Computed values

1. freestanding (111)-oriented ZrO2 thin film 10 cation layers thick, cut from the ferroelectric orthorhombic Pca2_1 phase, polar axis c, with 1 × (F⁻ added on the positive face and O replaced by F on the negative face) per 46 Å² cell: r2SCAN+rVV10 (remark: not checked against measurements) ECoN in cation layer 7 (numbered from the positive face of the polarization) 6.8, ECoN in cation layer 8 (numbered from the positive face of the polarization) 6.8, ECoN in cation layer 9 (numbered from the positive face of the polarization) 6.7, ECoN in cation layer 10 (numbered from the positive face of the polarization) 5.8
2. freestanding (011)-oriented HfO2 thin film 8 cation layers thick, cut from the ferroelectric orthorhombic Pca2_1 phase, polar axis c, with 3 × (O replaced by NH) on each face per 37 Å² cell: r2SCAN+rVV10 (remark: not checked against measurements) ECoN in cation layer 7 (numbered from the positive face of the polarization) 6.5, ECoN in cation layer 8 (numbered from the positive face of the polarization) 5.4
3. freestanding (100)-oriented Hf0.5Zr0.5O2 thin film 7 cation layers thick, cut from the ferroelectric orthorhombic Pca2_1 phase, polar axis c, Hf and Zr in alternate planes, bare: r2SCAN+rVV10 (remark: not checked against measurements) ECoN in cation layer 7 (numbered from the positive face of the polarization) 4.8